First-principles data

Mo (Im-3m), solute Co on the (110) surface, unreconstructed, with the step along [1-11], on the vicinal (5 4 -1) surface with terraces 11.5 Å wide, one Co per 8.1 Å of step by r2SCAN+rVV10 on rescaled PBEsol geometries (remark: not checked against measurements; a single point with large forces left, so relaxing it would change the energy; relaxed with another moment than this method's) => step binding energy (most stable step site vs. most stable terrace site, positive if the step is favored) 0.26 eV, shift in step-edge energy per unit length for terrace-to-step transfer of cobalt -31 meV/Å, log10 enrichment factor of the preferred step site over the preferred terrace site from dilute-limit Boltzmann statistics at 25 °C 4.3, log10 enrichment factor of the preferred step site over the preferred terrace site from dilute-limit Boltzmann statistics at 200 °C 2.7, log10 enrichment factor of the preferred step site over the preferred terrace site from dilute-limit Boltzmann statistics at 400 °C 1.9